Simulation summary

Q: What does r²SCAN on HSE06 geometries give for the B_Si-Sc_Si complex in 4H-carborundum (4H polytype, charge -1, spin 1/2, on the hexagonal site of Si and the quasi-cubic site of Si, about Cs symmetry, nucleus: C with 1 B at 1.69 Å, 2 Si at 1.88 Å and 1 Sc at 2.15 Å, with the most spin) (remark: in a test radical the isotropic part was over 25% off the all-electron value)?
A: The ¹³C isotropic hyperfine parameter a_iso is 119 MHz and the anisotropic ¹³C HFC A_aniso (A∥ = A_iso + 2A_aniso) is 57.8 MHz.

Q: What does a collision-limit estimate on ωB97M(2)//PBE0-D3(BJ) give for the gas-phase reaction MgCp(NMe2) → MgCp + NMe2 (remark: not checked against measurements)?
A: The log10(k∞,max/s⁻¹) at 200 °C is -12.3, the log10(k∞,max/s⁻¹) at 300 °C is -7.0 and the log10(k∞,max/s⁻¹) at 400 °C is -3.2.